Relaxed structures from a DFT study of N on O's site near the interface of SiO2 on the polar faces of GaN

They can include metastable forms and reference structures, such as a clean host or a free molecule. Learned potentials proposed many of the starting structures, and made any amorphous part.

A periodic cell (Ga79H6N76O72Si33, charge +1, net moment 2 μB), relaxed in r2SCAN:
266
Lattice="11.4786 0 0 -0.4415 11.4701 0 0.483 -0.349 25.1699" pbc="T T T"
N 2.304 8.872 0.441
N 8.463 7.226 0.516
N 4.601 11.139 0.597
N 9.389 4.204 0.701
N 6.257 4.906 0.747
N 3.232 5.758 0.713
N 0.124 6.5 0.718
N 5.417 8.041 0.682
N 1.019 3.49 0.85
N 10.713 9.585 0.83
N 7.728 10.382 0.845
N 1.89 0.481 0.859
N 10.323 1.21 0.908
N 7.206 1.949 0.897
N 4.12 2.747 0.969
Ga 4.079 9.375 1.209
Ga 3.726 0.906 1.34
Ga 8.023 5.454 1.266
Ga 1.888 7.084 1.258
Ga 10.26 7.756 1.25
Ga 7.205 8.576 1.322
Ga 1.032 10.11 1.323
Ga 6.763 0.138 1.379
Ga 8.986 2.453 1.435
Ga 2.772 4.02 1.431
Ga 11.131 4.759 1.359
Ga 5.007 6.23 1.363
Ga 0.57 1.727 1.504
Ga 5.891 3.21 1.523
Ga 9.461 10.913 1.493
N 1.912 7.067 3.244
N 10.264 7.796 3.244
N 4.106 9.339 3.216
N 6.767 0.141 3.346
N 3.693 0.91 3.33
N 11.16 4.741 3.322
N 8.075 5.513 3.258
N 5.003 6.277 3.309
N 7.205 8.557 3.279
N 1.034 10.09 3.286
N 0.596 1.698 3.426
N 8.967 2.455 3.391
N 5.887 3.209 3.439
N 2.781 3.997 3.368
N 9.431 10.866 3.42
Ga 3.232 5.792 3.933
Ga 0.135 6.542 3.891
Ga 8.521 7.279 3.929
Ga 5.428 8.071 3.912
Ga 2.364 8.835 3.919
Ga 10.754 9.56 3.941
Ga 1.927 0.398 3.959
Ga 10.303 1.189 4.024
Ga 7.209 1.918 4.008
Ga 4.101 2.698 3.989
Ga 1.016 3.494 3.994
Ga 9.389 4.256 3.959
Ga 6.332 5.016 3.972
Ga 7.651 10.335 3.966
Ga 4.56 11.099 3.95
N 1.918 0.398 5.922
N 4.107 2.707 5.946
N 1.022 3.477 5.934
N 9.392 4.252 5.917
N 6.329 5.014 5.925
N 3.254 5.781 5.883
N 0.151 6.538 5.869
N 8.527 7.287 5.9
N 5.449 8.066 5.892
N 2.374 8.842 5.886
N 10.767 9.574 5.901
N 7.661 10.337 5.93
N 4.572 11.104 5.923
N 10.311 1.177 5.979
N 7.203 1.927 5.953
Ga 3.681 0.908 6.538
Ga 8.967 2.461 6.546
Ga 5.887 3.228 6.548
Ga 2.785 4.012 6.531
Ga 11.168 4.752 6.512
Ga 1.931 7.052 6.488
Ga 10.295 7.803 6.52
Ga 9.438 10.835 6.546
Ga 6.781 0.14 6.563
Ga 0.617 1.686 6.561
Ga 8.078 5.517 6.582
Ga 5.009 6.285 6.552
Ga 7.213 8.559 6.556
Ga 4.135 9.325 6.558
Ga 1.039 10.092 6.556
N 1.961 7.054 8.422
N 6.8 0.143 8.533
N 3.685 0.912 8.499
N 0.639 1.683 8.543
N 8.961 2.45 8.489
N 5.885 3.232 8.505
N 2.772 4.029 8.476
N 11.163 4.735 8.461
N 5.026 6.279 8.522
N 10.296 7.807 8.478
N 7.231 8.563 8.536
N 4.155 9.325 8.543
N 1.046 10.097 8.539
N 9.463 10.825 8.512
N 8.067 5.505 8.558
Ga 10.302 1.175 9.046
Ga 0.192 6.536 8.986
Ga 7.198 1.951 9.136
Ga 4.088 2.739 9.052
Ga 1.026 3.508 9.12
Ga 9.409 4.221 9.132
Ga 2.362 8.802 9.129
Ga 4.58 11.139 9.114
Ga 1.957 0.391 9.183
Ga 6.295 4.991 9.228
Ga 3.253 5.79 9.16
Ga 8.553 7.282 9.164
Ga 5.485 8.032 9.173
Ga 10.778 9.549 9.195
Ga 7.704 10.344 9.16
N 4.03 2.769 10.942
N 0.264 6.534 10.857
N 10.313 1.18 10.964
N 7.17 1.946 11.099
N 0.974 3.509 11.142
N 9.4 4.193 11.086
N 3.273 5.794 11.086
N 2.398 8.814 11.084
N 7.766 10.364 11.138
N 4.572 11.159 11.107
N 8.555 7.263 11.154
N 5.507 8.053 11.212
N 10.821 9.485 11.214
N 1.978 0.414 11.28
N 6.248 4.961 11.251
Ga 0.571 1.682 11.476
Ga 4.149 9.35 11.461
Ga 11.142 4.868 11.596
Ga 6.825 0.156 11.704
Ga 3.792 1.06 11.738
Ga 8.969 2.406 11.705
Ga 5.762 3.124 11.719
Ga 10.397 7.609 11.65
Ga 9.572 10.883 11.727
Ga 2.781 4.035 11.772
Ga 8.052 5.442 11.752
Ga 1.932 7.013 11.78
Ga 7.293 8.583 11.771
Ga 1.104 10.038 11.906
Ga 4.945 6.273 11.964
O 10.656 6.054 13.057
O 4.917 2.024 13.207
H 2.771 3.965 13.295
H 1.729 6.923 13.289
O 10.699 -0.042 13.361
O 8.873 1.894 13.445
O 6.134 11.159 13.441
O 8.182 5.376 13.547
O 1.426 9.726 13.65
N 7.324 9.003 13.718
O 4.829 6.451 13.792
Si 9.614 5.595 14.235
Si 9.75 0.861 14.321
Si 6.936 10.495 14.653
Si 4.938 2.449 14.804
O 6.05 3.648 14.864
O 10.103 4.235 14.934
O 3.183 8.127 14.935
Si 2.317 9.497 14.954
O 3.407 10.719 15
O 8.292 11.247 15.042
Si 3.943 6.709 15.13
O 3.484 2.937 15.3
O 2.836 5.513 15.313
O 9.629 6.839 15.278
O 10.617 1.678 15.414
O 5.391 1.216 15.747
O 0.964 3.556 15.666
O 5.898 10.236 15.838
Si 10.884 3.205 15.909
Si 2.483 4.054 15.926
O 7.39 5.823 16.032
Si 4.548 11.144 16.063
Si 6.772 4.305 16.168
O 1.451 9.536 16.3
O 4.804 6.801 16.542
Si 8.527 6.93 16.452
O 8.157 8.514 16.628
O 7.879 3.261 16.697
O 10.441 9.897 16.891
O 5.611 4.444 17.293
O 10.33 3.324 17.443
O 2.629 4.114 17.511
Si 0.443 9.615 17.534
Si 8.966 9.638 17.516
O 4.046 10.895 17.559
O 8.022 10.934 17.712
Si 5.266 5.934 17.862
O 9.124 6.483 17.881
Si 8.805 3.177 18.038
O 0.472 8.204 18.342
O 0.884 10.832 18.529
O 6.606 6.422 18.684
O 8.554 1.796 18.823
Si 2.724 4.878 18.918
O 4.055 5.816 18.917
Si 7.956 0.307 19.017
O 9.301 9.164 19.029
Si 4.808 -0.131 19.091
O 6.363 0.288 19.136
O 8.355 4.353 19.068
Si 8.139 5.962 19.07
O 1.438 5.828 19.158
O 3.958 1.216 19.366
Si 0.972 7.312 19.604
O 2.833 3.686 19.983
O 3.988 10.073 20.044
Si 1.148 -0.129 20.071
O 1.593 1.409 20.328
O 2.259 8.043 20.25
Si 3.059 2.138 20.356
Si 9.381 10.091 20.372
O 8.091 11.062 20.359
O 8.6 6.6 20.469
O 10.639 11.1 20.455
O 11.227 7.124 20.668
Si 2.831 9.382 20.959
O 1.619 10.45 21.058
Si 9.765 7.356 21.312
O 9.465 8.942 21.487
O 3.887 2.242 21.738
O 5.354 0.084 22.31
O 3.232 8.955 22.478
Si 4.817 1.504 22.82
O 9.665 6.756 22.836
O 5.734 8.981 23.391
O 4.938 4.506 23.491
O 11.074 4.594 23.537
O 1.12 7.657 23.513
O 9.782 2.237 23.619
O 6.035 2.261 23.587
O 8.373 4.427 23.633
O 2.337 5.056 23.557
O 1.133 1.207 23.733
O 6.977 6.579 23.653
O 7.794 -0.232 23.796
O 4.276 6.937 23.801
O 8.323 8.65 23.838
Si 2.283 8.713 23.791
Ga 5.604 10.725 23.753
O 9.919 10.667 23.821
Ga 0.769 5.905 23.923
Si 8.531 7.063 23.948
O 1.623 10.208 23.887
O 3.716 1.013 23.976
Si 9.8 3.778 24.043
Ga 6.612 4.027 23.965
Ga 10.867 0.907 24.101
Si 3.787 5.404 24.082
Si 5.74 7.583 24.078
Si 8.452 10.187 24.241
Si 2.312 0.284 24.269
H 7.662 1.569 25.04
H 1.51 3.083 24.996
H 11.144 9.358 24.983
H 4.695 2.425 25.124

A periodic cell (Ga79H6N76O72Si33, charge +2, net moment 1 μB), relaxed in r2SCAN:
266
Lattice="11.4786 0 0 -0.4415 11.4701 0 0.483 -0.349 25.1699" pbc="T T T"
N 2.284 8.876 0.423
N 8.435 7.229 0.52
N 4.579 11.142 0.588
N 9.364 4.208 0.691
N 6.233 4.908 0.735
N 3.208 5.761 0.701
N 0.098 6.506 0.702
N 5.393 8.044 0.672
N 1.869 0.484 0.841
N 0.995 3.493 0.839
N 10.691 9.59 0.819
N 7.705 10.385 0.841
N 10.301 1.213 0.899
N 7.183 1.952 0.886
N 4.096 2.749 0.955
Ga 1.863 7.089 1.237
Ga 10.236 7.761 1.235
Ga 4.055 9.377 1.195
Ga 3.702 0.909 1.325
Ga 11.106 4.764 1.342
Ga 7.998 5.454 1.255
Ga 4.983 6.233 1.348
Ga 7.177 8.581 1.315
Ga 1.011 10.115 1.304
Ga 6.741 0.142 1.367
Ga 8.963 2.456 1.419
Ga 2.748 4.023 1.415
Ga 0.549 1.73 1.488
Ga 5.866 3.212 1.507
Ga 9.439 10.917 1.483
N 1.886 7.077 3.227
N 10.238 7.806 3.232
N 4.079 9.347 3.206
N 6.741 0.15 3.339
N 3.665 0.917 3.32
N 11.135 4.75 3.31
N 8.049 5.52 3.25
N 4.978 6.286 3.297
N 7.176 8.567 3.275
N 1.008 10.1 3.275
N 0.571 1.704 3.416
N 8.942 2.462 3.381
N 5.86 3.214 3.427
N 2.757 4.002 3.357
N 9.405 10.875 3.414
Ga 1.902 0.406 3.947
Ga 9.364 4.262 3.942
Ga 3.204 5.802 3.908
Ga 0.109 6.553 3.868
Ga 8.495 7.288 3.91
Ga 5.4 8.08 3.897
Ga 2.337 8.843 3.901
Ga 10.728 9.569 3.924
Ga 4.532 11.107 3.931
Ga 10.277 1.199 4.009
Ga 7.185 1.928 3.993
Ga 4.077 2.703 3.975
Ga 0.989 3.501 3.973
Ga 6.304 5.022 3.952
Ga 7.624 10.345 3.952
N 1.892 0.411 5.923
N 7.18 1.94 5.945
N 4.084 2.712 5.942
N 0.993 3.488 5.92
N 9.364 4.259 5.907
N 6.299 5.022 5.908
N 3.222 5.794 5.861
N 0.122 6.555 5.851
N 8.498 7.303 5.887
N 5.418 8.08 5.887
N 2.346 8.856 5.877
N 10.736 9.589 5.891
N 7.631 10.353 5.929
N 4.542 11.115 5.911
N 10.283 1.189 5.975
Ga 6.745 0.158 6.536
Ga 3.657 0.914 6.53
Ga 0.587 1.701 6.545
Ga 8.941 2.472 6.541
Ga 5.865 3.239 6.534
Ga 2.758 4.024 6.497
Ga 11.141 4.77 6.483
Ga 8.048 5.531 6.55
Ga 4.978 6.292 6.521
Ga 1.901 7.063 6.466
Ga 10.267 7.818 6.5
Ga 7.182 8.571 6.535
Ga 4.103 9.343 6.545
Ga 1.007 10.1 6.537
Ga 9.412 10.851 6.527
N 2.744 4.042 8.444
N 11.137 4.764 8.434
N 1.932 7.069 8.405
N 6.759 0.164 8.521
N 3.666 0.911 8.513
N 0.605 1.701 8.547
N 8.935 2.46 8.5
N 5.867 3.239 8.504
N 8.036 5.53 8.523
N 4.992 6.285 8.492
N 10.264 7.831 8.463
N 7.196 8.588 8.539
N 4.121 9.352 8.548
N 1.002 10.105 8.532
N 9.424 10.844 8.517
Ga 4.059 2.757 9.011
Ga 0.16 6.562 8.969
Ga 1.92 0.395 9.144
Ga 10.272 1.185 9.051
Ga 7.171 1.95 9.148
Ga 0.999 3.544 9.079
Ga 9.381 4.256 9.091
Ga 3.222 5.8 9.129
Ga 8.525 7.297 9.142
Ga 5.439 8.035 9.138
Ga 2.325 8.814 9.107
Ga 7.653 10.381 9.079
Ga 4.571 11.149 9.14
Ga 6.276 5.014 9.193
Ga 10.733 9.565 9.188
N 0.226 6.578 10.843
N 3.998 2.786 10.903
N 10.295 1.181 10.998
N 9.377 4.249 11.034
N 7.15 1.925 11.12
N 0.947 3.557 11.103
N 3.232 5.794 11.058
N 8.519 7.298 11.122
N 2.354 8.829 11.069
O 7.719 10.467 11.091
N 6.235 4.99 11.224
N 5.441 8.039 11.155
N 10.753 9.521 11.226
N 4.581 11.163 11.212
N 1.93 0.421 11.269
Ga 0.565 1.742 11.396
Ga 4.11 9.34 11.443
Ga 3.731 1.072 11.642
Ga 8.952 2.474 11.638
Ga 5.748 3.163 11.634
Ga 11.109 4.908 11.573
Ga 10.349 7.631 11.658
Ga 7.217 8.594 11.749
Ga 2.749 4.049 11.751
Ga 8.036 5.475 11.755
Ga 1.898 7.019 11.762
Ga 9.548 10.913 11.779
Ga 4.9 6.27 11.923
Ga 1.065 10.033 11.883
Ga 6.744 0.24 12.033
O 4.934 2.131 13.149
O 10.645 6.087 13.053
H 2.737 3.92 13.277
H 1.732 6.908 13.274
O 8.993 2.229 13.415
O 9.727 11.278 13.539
O 8.209 5.37 13.55
O 1.298 9.654 13.637
O 4.737 6.392 13.751
N 7.56 8.294 13.883
Si 9.632 5.614 14.257
Si 9.573 1.07 14.361
Si 6.874 0.094 14.52
N 6.739 8.008 14.581
Si 4.966 2.545 14.719
O 6.132 3.639 14.891
O 3.172 8.143 14.944
Si 2.179 9.434 14.949
O 10.172 4.292 14.99
O 3.162 10.769 15.033
Si 3.923 6.696 15.123
O 8.263 0.49 15.18
O 2.828 5.484 15.313
O 9.656 6.84 15.323
O 5.739 10.299 15.297
O 5.55 1.081 15.378
O 10.635 1.709 15.392
O 3.564 2.895 15.387
O 1.017 3.496 15.694
Si 10.92 3.218 15.936
Si 2.511 4.036 15.961
Si 4.436 11.039 15.953
O 7.471 5.754 16.089
Si 6.826 4.27 16.234
O 1.339 9.429 16.301
O 4.801 6.76 16.527
Si 8.59 6.878 16.532
O 7.893 3.185 16.755
O 8.14 8.421 16.768
O 10.357 9.907 16.92
O 5.621 4.416 17.305
O 10.36 3.311 17.469
O 2.669 4.114 17.535
O 4.203 10.94 17.5
Si 0.353 9.584 17.553
Si 8.905 9.599 17.583
O 7.905 10.859 17.754
Si 5.284 5.917 17.866
O 9.194 6.395 17.943
Si 8.847 3.131 18.086
O 0.386 8.18 18.367
O 0.85 10.807 18.515
O 6.64 6.38 18.68
O 8.634 1.734 18.849
Si 2.741 4.893 18.939
O 4.077 5.824 18.927
Si 4.829 -0.099 19.09
Si 7.955 0.284 19.069
O 8.362 4.295 19.115
Si 8.163 5.911 19.113
O 9.3 9.159 19.087
O 6.361 0.364 19.214
O 1.449 5.836 19.152
O 3.917 1.216 19.284
Si 0.947 7.304 19.614
O 2.837 3.696 19.995
O 3.976 10.077 19.98
Si 1.134 -0.122 20.055
O 2.235 8.071 20.213
O 1.572 1.423 20.275
Si 3.044 2.135 20.321
Si 9.387 10.082 20.426
O 8.082 11.035 20.41
O 8.599 6.576 20.506
O 10.637 11.102 20.478
O 11.231 7.083 20.701
Si 2.826 9.396 20.932
O 1.639 10.489 21.037
Si 9.771 7.334 21.343
O 9.495 8.924 21.527
O 3.892 2.201 21.687
O 5.333 0.063 22.299
O 3.22 8.955 22.446
Si 4.806 1.49 22.8
O 9.663 6.745 22.869
O 5.712 8.977 23.378
O 4.912 4.497 23.482
O 11.061 4.579 23.528
O 2.314 5.054 23.545
O 1.111 7.656 23.491
O 9.752 2.232 23.615
O 6.021 2.255 23.561
O 8.351 4.427 23.622
O 6.957 6.575 23.648
O 1.109 1.205 23.716
Ga 5.587 10.718 23.748
O 7.773 -0.232 23.793
O 4.255 6.935 23.786
O 8.297 8.648 23.837
Si 2.272 8.714 23.765
O 9.897 10.665 23.814
Ga 6.59 4.022 23.948
Ga 0.744 5.905 23.905
O 1.615 10.21 23.863
O 3.693 1.024 23.953
Si 9.777 3.775 24.032
Si 8.507 7.062 23.955
Ga 10.844 0.907 24.089
Si 3.764 5.402 24.069
Si 5.719 7.58 24.067
Si 2.292 0.288 24.248
Si 8.43 10.185 24.237
H 7.64 1.571 25.029
H 1.485 3.089 24.984
H 11.119 9.365 24.971
H 4.666 2.427 25.11

A periodic cell (Ga79H6N76O72Si33, charge +3), relaxed in r2SCAN:
266
Lattice="11.4786 0 0 -0.4415 11.4701 0 0.483 -0.349 25.1699" pbc="T T T"
N 2.279 8.876 0.428
N 8.428 7.228 0.531
N 4.572 11.143 0.597
N 9.358 4.207 0.702
N 6.226 4.907 0.743
N 3.201 5.76 0.709
N 0.092 6.506 0.709
N 5.386 8.044 0.68
N 1.864 0.485 0.846
N 0.99 3.493 0.845
N 10.685 9.59 0.827
N 10.295 1.212 0.908
N 7.177 1.952 0.895
N 7.699 10.384 0.854
N 4.091 2.749 0.962
Ga 1.858 7.09 1.236
Ga 10.23 7.761 1.237
Ga 4.048 9.378 1.194
Ga 3.696 0.909 1.326
Ga 11.101 4.764 1.343
Ga 7.991 5.453 1.258
Ga 7.17 8.58 1.319
Ga 1.007 10.115 1.303
Ga 6.734 0.142 1.371
Ga 8.958 2.455 1.423
Ga 2.743 4.023 1.417
Ga 4.977 6.233 1.35
Ga 0.543 1.729 1.49
Ga 5.86 3.212 1.512
Ga 9.433 10.917 1.488
N 1.882 7.078 3.233
N 10.234 7.806 3.242
N 4.075 9.348 3.215
N 3.661 0.918 3.328
N 11.132 4.749 3.316
N 8.045 5.52 3.26
N 4.973 6.287 3.305
N 7.172 8.567 3.287
N 1.004 10.101 3.281
N 6.737 0.15 3.35
N 0.567 1.704 3.424
N 8.938 2.461 3.39
N 5.856 3.214 3.436
N 2.753 4.003 3.364
N 9.4 10.875 3.426
Ga 1.898 0.406 3.947
Ga 9.362 4.262 3.941
Ga 3.199 5.802 3.908
Ga 0.108 6.552 3.866
Ga 8.491 7.288 3.911
Ga 5.394 8.08 3.897
Ga 2.333 8.844 3.901
Ga 10.726 9.57 3.923
Ga 4.527 11.108 3.931
Ga 10.274 1.199 4.01
Ga 7.18 1.929 3.994
Ga 4.072 2.704 3.977
Ga 0.986 3.502 3.974
Ga 6.299 5.022 3.951
Ga 7.62 10.345 3.953
N 1.889 0.412 5.932
N 0.992 3.489 5.928
N 9.365 4.259 5.912
N 6.295 5.023 5.915
N 3.221 5.795 5.868
N 0.124 6.554 5.857
N 8.498 7.303 5.901
N 5.415 8.082 5.902
N 2.343 8.857 5.886
N 10.733 9.592 5.899
N 7.628 10.353 5.946
N 4.539 11.118 5.922
N 10.281 1.189 5.987
N 7.177 1.941 5.955
N 4.08 2.715 5.952
Ga 6.74 0.161 6.534
Ga 3.654 0.918 6.53
Ga 0.586 1.703 6.543
Ga 8.938 2.474 6.538
Ga 5.86 3.24 6.533
Ga 2.756 4.028 6.5
Ga 11.14 4.77 6.482
Ga 8.047 5.525 6.542
Ga 4.974 6.291 6.519
Ga 1.902 7.064 6.467
Ga 10.273 7.818 6.491
Ga 7.18 8.569 6.528
Ga 4.097 9.347 6.542
Ga 1.006 10.103 6.536
Ga 9.411 10.852 6.524
N 11.138 4.765 8.441
N 1.94 7.071 8.413
N 6.758 0.166 8.537
N 3.664 0.916 8.521
N 8.932 2.463 8.505
N 5.864 3.245 8.511
N 2.745 4.05 8.455
N 8.037 5.521 8.524
N 4.992 6.29 8.503
N 10.278 7.831 8.463
N 0.999 10.108 8.54
N 9.419 10.845 8.538
N 0.604 1.705 8.557
N 7.197 8.582 8.572
N 4.117 9.36 8.562
Ga 10.272 1.193 9.045
Ga 4.056 2.762 9.013
Ga 0.172 6.557 8.968
Ga 1.918 0.399 9.143
Ga 7.169 1.959 9.143
Ga 1.001 3.547 9.082
Ga 9.386 4.254 9.091
Ga 3.225 5.803 9.141
Ga 8.551 7.277 9.1
Ga 5.421 8.04 9.118
Ga 2.32 8.816 9.109
Ga 7.649 10.385 9.053
Ga 4.566 11.159 9.144
Ga 6.274 5.018 9.191
Ga 10.736 9.564 9.187
N 0.245 6.573 10.845
N 3.997 2.793 10.909
N 10.283 1.185 10.996
N 9.384 4.253 11.044
N 7.148 1.936 11.119
N 0.951 3.561 11.117
N 3.256 5.812 11.079
N 8.554 7.279 11.101
N 2.355 8.831 11.077
N 6.235 5.005 11.233
N 5.452 8.079 11.186
N 10.749 9.522 11.235
O 7.688 10.375 11.181
N 4.578 11.178 11.225
N 1.925 0.425 11.277
Ga 0.561 1.746 11.396
Ga 4.095 9.365 11.45
Ga 7.237 8.537 11.507
Ga 8.949 2.48 11.639
Ga 5.742 3.175 11.63
Ga 11.116 4.913 11.585
Ga 3.718 1.084 11.654
Ga 10.384 7.63 11.66
Ga 2.756 4.059 11.758
Ga 8.038 5.46 11.754
Ga 1.909 7.022 11.778
Ga 9.565 10.927 11.778
Ga 1.067 10.041 11.892
Ga 4.915 6.284 11.968
Ga 6.698 0.305 12.073
O 4.938 2.101 13.149
O 10.631 6.13 13.055
H 2.773 3.93 13.284
H 1.734 6.906 13.288
O 8.945 2.249 13.418
O 10.174 -0.143 13.528
O 8.182 5.471 13.549
N 7.715 8.764 13.607
O 1.284 9.648 13.64
O 4.828 6.531 13.784
Si 9.612 5.659 14.261
N 8.461 9.086 14.344
Si 9.563 1.108 14.362
Si 6.864 0.108 14.549
Si 4.953 2.524 14.722
O 6.111 3.627 14.885
O 10.149 4.325 14.967
O 3.134 8.136 14.981
Si 2.15 9.432 14.965
O 3.162 10.749 15.038
Si 3.954 6.728 15.145
O 8.266 0.495 15.182
O 2.914 5.464 15.278
O 9.616 6.874 15.338
O 5.749 10.265 15.267
O 5.556 1.053 15.377
O 10.635 1.753 15.37
O 3.548 2.861 15.387
O 1.009 3.556 15.654
Si 10.917 3.263 15.92
Si 2.521 4.042 15.946
Si 4.441 10.991 15.955
O 7.428 5.766 16.062
Si 6.797 4.276 16.229
O 1.286 9.45 16.297
Si 8.538 6.871 16.547
O 4.819 6.807 16.551
O 7.877 3.205 16.748
O 8.046 8.403 16.781
O 10.295 9.861 16.915
O 5.586 4.428 17.288
O 10.35 3.341 17.448
O 2.647 4.13 17.518
O 4.23 10.905 17.502
Si 0.3 9.573 17.556
Si 8.845 9.577 17.595
O 7.853 10.843 17.752
Si 5.269 5.924 17.881
O 9.164 6.386 17.942
Si 8.841 3.136 18.076
O 0.358 8.167 18.362
O 0.788 10.802 18.509
O 6.628 6.361 18.697
O 8.638 1.724 18.811
Si 2.718 4.889 18.936
O 4.052 5.824 18.926
Si 4.82 -0.106 19.094
Si 7.933 0.289 19.067
O 8.356 4.282 19.121
Si 8.152 5.896 19.131
O 9.252 9.146 19.095
O 6.342 0.393 19.222
O 1.425 5.828 19.154
O 3.883 1.195 19.262
Si 0.93 7.3 19.613
O 2.819 3.679 19.974
O 3.973 10.07 19.982
Si 1.105 -0.133 20.056
O 2.226 8.066 20.195
O 1.549 1.411 20.274
Si 3.024 2.119 20.31
Si 9.356 10.076 20.434
O 8.059 11.042 20.406
O 8.596 6.561 20.517
O 10.612 11.086 20.49
O 11.22 7.093 20.709
Si 2.814 9.387 20.925
O 1.624 10.476 21.022
Si 9.76 7.332 21.355
O 9.461 8.918 21.534
O 3.884 2.187 21.668
O 5.317 0.059 22.305
O 3.207 8.943 22.438
Si 4.795 1.492 22.796
O 9.658 6.745 22.881
O 5.699 8.978 23.387
O 4.902 4.494 23.49
O 11.054 4.575 23.539
O 1.098 7.658 23.501
O 9.737 2.229 23.63
O 6.013 2.254 23.555
O 8.344 4.431 23.635
O 2.305 5.054 23.553
O 1.098 1.205 23.724
O 6.948 6.573 23.656
O 7.766 -0.233 23.805
O 4.246 6.934 23.794
Si 2.265 8.713 23.763
Ga 5.58 10.72 23.75
O 9.89 10.66 23.826
Ga 6.582 4.019 23.948
Ga 0.735 5.906 23.907
O 8.284 8.644 23.853
O 1.62 10.213 23.865
O 3.682 1.039 23.955
Si 9.77 3.774 24.04
Si 8.498 7.058 23.964
Ga 10.834 0.904 24.093
Si 3.755 5.401 24.074
Si 5.71 7.579 24.072
Si 8.422 10.183 24.247
Si 2.287 0.292 24.25
H 7.635 1.571 25.038
H 1.481 3.088 24.99
H 11.111 9.366 24.98
H 4.66 2.425 25.116
